## Pm-3m ScRh3(111) on P-3m1 PtS2(0001)
r²SCAN+rVV10 with HSE06 band edges results
remark: this method failed a lab check: a barrier's change between two metals on one substrate
n-type Schottky barrier: 0.64 eV
p-type Schottky barrier: 0.56 eV

## body-centered cubic Mo(110)/trigonal SrSb2O6(10-11) contact
r²SCAN+rVV10 with HSE06 band edges results
remark: this method failed a lab check: a barrier's change between two metals on one substrate
n-type Schottky barrier: 0.48 eV
p-type Schottky barrier: 4.37 eV